DFT results

| Crystal | Space group | Functional | Remark | ΔEf [eV per atom] |
|---|---|---|---|---|
| orthorhombic InGa2Al2Sb5 | #44 | DFT (PBEsol) | - | -0.10 |
| hexagonal ScTlSSe | #187 | DFT-LDA | - | -1.37 |
| monoclinic In2AlGaSSe3 | #8 | rMS-RPBEl | doubtful: it includes the strain energy of another functional's geometry | -0.56 |
| tetragonal CdMnP | #129 | DFT-LDA | doubtful: it includes the strain energy of another functional's geometry | -0.02 |
| monoclinic In2PbBr2I2 | #12 | DFT-LDA | doubtful: it includes the strain energy of another functional's geometry | -0.83 |
| cubic ordered PtGe0.5Si0.5 | #225 | MS2 | - | -0.12 |
| monoclinic HfTiVSi6 | #8 | N12 | - | -0.61 |
| YNi3Zn2 | P6/mmm | SevenNet-l3i5 (machine-learned potential) | - | -0.41 |